First-principles data

rhombohedral Sc₄Hf₃O₁₂ (space group R-3)
functional: HSE06
calculated band-gap energy: 6.02 eV

monoclinic BiAlS₃ (space group C2/m)
functional: r²SCAN+rVV10
calculated band-gap energy: 1.52 eV

Ba4GeO3 (space group P21/m)
functional: r²SCAN
calculated band-gap energy: 0.00 eV

orthorhombic Mg₄ZnO₅ (space group Cmc2₁)
functional: HSE06
calculated band-gap energy: 4.42 eV

orthorhombic Ac₄Be₃O₉ (space group P2₁2₁2₁)
functional: HSE06
calculated band-gap energy: 5.30 eV

orthorhombic Ba₂MoO₅ (space group Pna2₁)
functional: r²SCAN
calculated band-gap energy: 3.15 eV

rhombohedral LaC₉ (space group R-3m), no spin
functional: r²SCAN+D4
calculated band-gap energy: 0.00 eV

orthorhombic SrCa₂CdS₄ (space group Cmmm)
functional: HSE06
calculated band-gap energy: 3.44 eV